DFT results

compound  case  method  remark  avg. d(Ba–O_carboxyl) [Å]  average Ba–OH bond length [Å]  average Ba–O_w bond distance [Å]  total number of HBs donated to the outer solvating waters  number of solute–outer water hydrogen bonds with the solute as acceptor
[Ba(C3H2O4)(OH)(H2O)5]− in water  dodecahedral, singlet, ligand bound by 2 carboxyl O; ligand, in any protonation state: malonate  B3LYP-D4/C-PCM with 12 explicit outer waters  a species may have a lower form  2.877  2.711  2.870  7  10